DFT results

When Nb4VNi4P4 (I4/m) is calculated with r²SCAN, the absolute value of eQV_zz/h at the vanadium nucleus is 2.39 MHz, the max. NQR freq. (V) is 0.511 MHz, the EFG tensor eigenvalue V_zz for Ni is -2.45 ×10²¹ V/m², the EFG asymmetry parameter η at the Ni site is 0.46, the absolute value of eQV_zz/h at the nickel nucleus is 9.61 MHz and the max. NQR freq. (Ni) is 4.97 MHz. When Ti3GaN (P4/mbm) is calculated with r²SCAN, the absolute value of eQV_zz/h at the nitrogen nucleus is 0.947 MHz and the max. NQR freq. (N) is 0.710 MHz. We ran r²SCAN on ZnNi(CN)4 (P42/mcm) and found that its absolute value of eQV_zz/h at the nitrogen nucleus is 2.22 MHz and its max. NQR freq. (N) is 1.86 MHz. We ran r²SCAN on ZrTiCr4 (P-3m1) and found that its absolute value of eQV_zz/h at the titanium nucleus is 1.51 MHz and its max. NQR freq. (Ti) is 0.317 MHz. We ran r2SCAN+rVV10 on C10H11BrN3O3Re (P-1) and found that its absolute value of eQV_zz/h at the bromine nucleus is 198 MHz and its max. NQR freq. (Br) is 100 MHz. We ran r²SCAN on ZrTaMnRu (P4mm) and found that its absolute value of eQV_zz/h at the tantalum nucleus is 45.3 MHz, its max. NQR freq. (Ta) is 9.71 MHz, its EFG tensor eigenvalue V_zz for Mn is 1.16 ×10²¹ V/m², its EFG asymmetry parameter η at the Mn site is 0.00, its absolute value of eQV_zz/h at the manganese nucleus is 9.24 MHz and its max. NQR freq. (Mn) is 2.77 MHz. We ran r2SCAN+U+rVV10 on CrVO2Cl2 (Pmm2) and found that its absolute value of eQV_zz/h at the vanadium nucleus is 8.24 MHz and its max. NQR freq. (V) is 1.75 MHz. When Ba2In2SnBi4 (C2/m) is calculated with r2SCAN+rVV10, the absolute value of eQV_zz/h at the indium nucleus is 159 MHz, the max. NQR freq. (In) is 25.1 MHz, the EFG tensor eigenvalue V_zz for Sn is -11.4 ×10²¹ V/m² and the EFG asymmetry parameter η at the Sn site is 0.25.